Computed values

gas-phase dissociation InCl3(NCMe)⁻ (in loosely held pieces) → InCl2(NCMe)⁻ (as loosely held pieces) + Cl, NCMe: acetonitrile / ωB97M-V//ωB97X-D3(BJ) (remark: not checked against measurements) / dissociation energy D_0: 2.77 eV
gas-phase dissociation C6F14⁻ (much stretched) → CF3CFCF2CF2CF2CF3 + F⁻, parent molecule: perfluorohexane / ωB97M-V//ωB97X-D3(BJ) (remark: not checked against measurements) / dissociation energy D_0: 1.68 eV
gas-phase elimination of atomic oxygen from HfOI2⁺ yielding HfI2⁺ / ωB97M-V//ωB97X-D3(BJ) (remark: not checked against measurements) / dissociation energy D_0: 5.34 eV
the gas-phase dissociation V(NMe2)⁺ → V + NMe2⁺ / ωB97M-V//ωB97X-D3(BJ) (remark: not checked against measurements; a ground state's spin is unsure; the ion is taken intact, though it has a lower isomer) / dissociation energy D_0: 5.53 eV